First-principles data

FeSi-type RuSi [P213], (111) surface, ending in half a plane of Ru over Si, from the bulk band edges / DFT-r2SCAN / ionization energy: 4.91 eV
LiTbSe₂ [R3̄m], Li on the Tb site (Li_Tb) / DD-RSH-CAM (remark: further charges may be stable; 4f levels left out) / (2-/0) defect level above the top of the valence band: 0.78 eV / (2-/0) defect level below the bottom of the conduction band: 1.88 eV
Ca₂GaMoO₆(001) [P2₁/c], terminated by a half-occupied layer of Ca₂O₂, with 2 O beneath / r²SCAN+U / shift of the outer Ca atoms toward the vacuum, relative to the slab midplane: -0.32 Å / shift of the outer O atoms toward the vacuum, relative to the slab midplane: -0.08 Å
Ba₆IrO₂ [C2/c] / r²SCAN+rVV10 / bulk layer spacing d: 7.40 Å / minimum interlayer atom–atom distance: 4.67 Å
CsNaTiO₃ [Cmcm], O interstitial (Oᵢ) / r²SCAN with HSE06 band edges / ZPL energy for hole capture by the -1 charge state: 2.89 eV / relaxation energy for hole capture in charge state -1: 1.98 eV / luminescence band maximum for radiative capture of a hole by the defect with charge -1: 0.90 eV / full width at half maximum of the emission band at 300 K for hole capture at charge -1: 0.82 eV
ordered MgSnAs₁.₅P₀.₅ [C2], P vacancy (V_P) / r²SCAN+rVV10 with HSE06 band edges / ZPL energy for hole capture by the -1 charge state: 0.85 eV / relaxation energy for hole capture in charge state -1: 0.19 eV / mean energy of the phonons coupled to hole capture by a centre of charge -1: 15 meV / lower bound on the Huang–Rhys factor S for hole capture in charge state -1: 12.9 / classical barrier for nonradiative hole capture in charge state -1: 0.58 eV / luminescence band maximum for radiative capture of a hole by the defect with charge -1: 0.66 eV
Cu₃P₄S₃Br₃ [Pnma], S vacancy (V_S), Wyck. 4c, x/a = 0.44, y/b = 0.25, z/c = 0.38 / DFT-HSE06 / (-/0) defect level above the top of the valence band: 2.10 eV / (-/0) defect level below the bottom of the conduction band: 0.61 eV / (2-/-) defect level above the top of the valence band: 2.63 eV / (2-/-) defect level below the bottom of the conduction band: 0.08 eV
InGaN2 [Pmc21], Ga on In's site, in equilibrium with the phases into which the crystal would decompose / r²SCAN with HSE06 band edges / defect formation energy E^f for a mid-gap Fermi level: 0.12 eV
La₂Ti₄O₁₁(100) [C2/c], O-terminated, with La beneath, from the bulk band edges / DFT-HSE06 / CBM depth below vacuum: 2.47 eV
cubic perovskite strontium molybdate(IV), (210) surface, MoO₂-terminated, with SrO beneath / DFT-r2SCAN / vacuum work function: 3.22 eV
RuNb3S6 [P6322], (10-11) surface, ending in S over Nb, S, S, Nb, S, S, Nb, S and Ru and, on the other side, ending in S over Nb, S, S, Nb, S and Ru / DFT-r2SCAN / average surface formation energy: 1.53 J m-2 / mean tensile surface stress averaged over in-plane directions: 0.7 N/m
InGeTaS₅(102) [P1̄], GeS₂-terminated, with S beneath, from the bulk band edges / DFT-r2SCAN / ionization energy: 6.05 eV
Ta₂V₀.₀₈₃Ni₀.₉₁₇O₆ [P4₂/mnm], randomly substituted solid solution / r²SCAN+U / avg. NN spacing (V–O): 2.11 Å / avg. NN spacing (Ni–O): 2.09 Å
Ca2RhB [C2/m] / r²SCAN+rVV10 / atomic volume: 23.3 Å3/atom
Bi₃InMo₂O₁₂ [C2/c], Sn replacing Bi (Sn_Bi), on the 4e position, fractional coordinates 0, 0.16, 0.25 / r²SCAN with HSE06 band edges / zero-phonon line for electron capture in charge state 0: 2.02 eV / lattice relaxation energy for electron capture by the 0 charge state: 0.80 eV / mean phonon energy ħω for electron capture at q = 0: 57 meV / lower bound on the Huang–Rhys factor S for electron capture in charge state 0: 14.2 / configuration-coordinate crossing-point barrier for electron capture by the 0 charge state: 0.46 eV / PL band maximum ħω_max for radiative capture of a CBM electron in charge state 0: 1.21 eV
YMg₀.₅Au₀.₅ [Pm3̄m], randomly substituted solid solution / DFT-r2SCAN / enthalpy of mixing: 5.8 meV per atom / alloy interaction parameter: 0.046 eV per shared site / mass density: 6.63 g/cm^3 / relative volume deviation from Vegard's law: -1.4 %